Computed values

Task: estimate the optB86b-vdW result for 1T-stannic selenide (space group P3̄m1, #164).
Answer: E_form -0.3 eV per atom
As measured, it has a formation enthalpy of -124.7 kJ/mol (298 K).

Q: What does PBE give for beta-gallia?
A: The total magnetic moment per atom is 0.0 Bohr magnetons per atom.